When TcRu3O (space group P-3m1) is calculated with r²SCAN, the formation enthalpy is -0.48 eV/atom.
When BaLaPd4GeSi3 (space group P21/m) is calculated with PBEsol, the formation enthalpy is -0.84 eV/atom.
We ran r²SCAN on orthorhombic Al2In4O9 (space group Cmcm) and found that its formation enthalpy is -2.31 eV/atom.
When tetragonal Al3GaSb4 (space group I-42m) is calculated with r²SCAN, the formation enthalpy is -0.26 eV/atom.
We ran r²SCAN on trigonal GaCo3Fe2 (space group P-3m1) and found that its formation enthalpy is -0.24 eV/atom.
We ran r²SCAN+rVV10 on orthorhombic TaK3Te4 (space group Cmc21) and found that its formation enthalpy is -0.93 eV/atom.
When triclinic Hf3In4O12 (space group P-1) is calculated with r²SCAN, the formation enthalpy is -2.72 eV/atom.
We ran r²SCAN+D4 on orthorhombic MoTaTe4 (space group Pmn21) and found that its formation enthalpy is -0.36 eV/atom.
We ran r²SCAN on ZrSiSe (space group P4/nmm) and found that its formation enthalpy is -1.21 eV/atom.
We ran r²SCAN on hexagonal MoTiN2 (space group P63/mmc) and found that its formation enthalpy is -1.04 eV/atom.
When rhombohedral Sc6B6N2HF (space group R3m) is calculated with r²SCAN, the formation enthalpy is -1.45 eV/atom.
When Li2Ca2MgSn2Te6 (space group R3m) is calculated with r²SCAN, the formation enthalpy is -1.08 eV/atom.
When monoclinic AlBeBa2O3N (space group C2/m) is calculated with r²SCAN+rVV10, the formation enthalpy is -2.58 eV/atom.
We ran r²SCAN+rVV10 on rhombohedral Sc3KTe4 (space group R-3m) and found that its formation enthalpy is -1.43 eV/atom.
When tetragonal Ag5W3V10Ti2 (space group P4/mmm) is calculated with r²SCAN, the formation enthalpy is -0.02 eV/atom.
When monoclinic Sn7UCs8I8O48 (space group C2) is calculated with r²SCAN, the formation enthalpy is -1.22 eV/atom.